Calculated properties

| Formula | Symmetry | Case | Theory | Remark | Result |
|---|---|---|---|---|---|
| tetragonal Cu₃Ag₅ | I4mm, tetragonal | (100) slab, thickness t = 9.9 Å | OFR2 | - | workfunction 4.24 eV |
| Ti2STe3 | Pm | - | r²SCAN+D3(BJ) | - | mean atomic volume 25.5 Å3/atom |
| tetragonal ordered Cd₀.₈Zn₀.₂S | I-4, tetragonal | - | GGA-PBEsol | - | orientationally averaged effective hole mass (harmonic average) 0.288 mₑ |
| rhombohedral CuNi₃ | R-3m, rhombohedral | (11-20) slab, thickness t = 6.2 Å | r²SCAN | - | density of states within about 0.2 eV of the Fermi energy 1.034 states/eV per atom; near-EF spin polarization -73.27 %; largest atomic spin magnetic moment 0.837 Bohr magnetons |
| tetragonal MgRb₂Cl₂I₂ | I4/mmm, tetragonal | (100) slab, thickness t = 7.6 Å | r²SCAN | - | surface formation energy 0.22 J/m^2 |
| rhombohedral YMg₅ | R32, rhombohedral | (10-10) slab, thickness t = 8.0 Å | GGA-PBEsol | - | surface formation energy 0.86 J/m^2 |
| tetragonal Ga₆CuSr | P4/mmm, tetragonal | neutral V_Ga center (next to 2 Cu and 3 Ga), 32-atom host supercell, chemical potentials taken from the elemental phases | optB88-vdW | doubtful: it includes the strain energy of another functional's geometry | defect formation energy 0.71 eV |
| orthorhombic La₄Te₇ | Cmm2, orthorhombic | neutral V_Te center (5-fold site), 33-site supercell | GGA-PBEsol | doubtful: it relaxed to a cell whose proportions differ from the given one's by over 8% | density of states within about 0.4 eV of the Fermi energy 0.294 states/eV per atom |
| monoclinic cesium tetrafluoroarsenate(III) | C2, monoclinic | - | B1WC | - | strong-absorption onset (α = 10 μm⁻¹) 6.470 eV; reflectance R at λ = 589 nm 3.983 %; n(589 nm) 1.499; extinction coefficient κ (λ = 589 nm) 0.000; n(193 nm) 1.812; extinction coefficient κ (λ = 193 nm) 0.127 |
| wurtzite-derived Mg₂SbN₃ | - | (110) slab, thickness t = 15.4 Å | HSE | - | computed Eg (direct) 2.437 eV |
| trigonal Ga₃InN₂As₂ | P3m1, trigonal | (11-20) slab, thickness t = 3.6 Å | r²SCAN | - | ionisation energy 5.56 eV |
| tetragonal SnLaMg | P4/nmm, tetragonal | - | r²SCAN+SOC | - | formation energy per atom -0.67 eV per atom |
| orthorhombic Ga₂Pd₃Mg₃ | Cmcm, orthorhombic | (001) slab, thickness t = 13.1 Å | GGA-PBEsol | - | workfunction 4.41 eV |
| tetragonal AlCuPt₂ | I4/mmm, tetragonal | Sn_Al center, on 1 of 8 sublattice sites | mBEEF | doubtful: it includes the strain energy of another functional's geometry | substitution energy 1.86 eV |
| cubic W₃Fe | Fm-3m, cubic | - | PET-OMat-S (machine-learned potential) | - | bulk modulus K 241 GPa |
| Cu₅Sb | - | slab model of the (010) surface, thickness t ≈ 8 Å | HISS | - | computed bandgap 0.00 eV |